* amorphous oxide of In and Ga in the atomic ratio 2:1, In atom (neighbours O at 2.06, 2.07, 2.15, 2.21 and 2.38 Å; nearest metal In at 3.19 Å; 2.61 Å from the defect) at an O vacancy (charge +2; the missing O was bonded to 3 In and 1 Ga; nearest metals Ga at 2.1 Å, In at 2.2 Å, In at 2.6 Å, In at 2.6 Å and Ga at 3.3 Å): LAK ΔSCF on r²SCAN geometries (remark: not checked against measurements; a learned potential made the glass; without the cell's charged background, about 0.2 eV higher per unit of positive charge) indium 3d core-level binding energy minus its mean value in the film without defects 0.76 eV
* solid Cu2(C8H18Si2)2(C2O4) (C8H18Si2 has SMILES C[Si](C)(C)C#C[Si](C)(C)C, C2O4 has SMILES O=C([O-])C(=O)[O-]), molecular crystal, space group C2/c, 2 formula units per primitive cell: r²SCAN-D4//rev-vdW-DF2 (remark: the same calculation in rev-vdW-DF2 missed its lab check on differences between like compounds) electronic energy change on sublimation (no vibrational terms) 170.1 kJ/mol, ΔH_sub(298 K) estimated as ΔE_static − 2RT 165.2 kJ/mol, D4 contribution to ΔE_sub (static) 118.7 kJ/mol
* bare Cu(100), ordered monolayer of the thiol C18H38S (R-SH → RS* + ½ H2, R = octadecyl), 3.94 molecules per nm², 1 per cell: rev-vdW-DF2 (remark: this kind of calculation missed its lab check; without the metal adatoms that real thiolates bind; such changes were mostly too negative) work function difference (coated minus uncoated) -1.51 eV
* Si–Cl cleavage step in the wet etching of SiO2 containing residual Cl by aqueous HF2⁻ (cluster model Si(OSiH3)2(OH)-Cl), extra explicit H2O: 3, etchant: 1 mol/L, pathway: direct, no adduct: ωB97M-V/SMD//B3LYP-D4 (remark: this method missed its lab check) gas-phase electronic contribution to the activation free energy at 25 °C -84.0 kJ/mol, implicit solvation contribution to the free energy barrier at 25 °C 53.7 kJ/mol, zero-point vibrational energy (ZPVE) contribution to the Gibbs energy of activation at 25 °C 10.1 kJ/mol, thermal enthalpy contribution to the Gibbs free energy of activation at 25 °C -0.2 kJ/mol, ΔG‡ − ΔH‡ at 25 °C (entropic term, −TΔS‡) 56.3 kJ/mol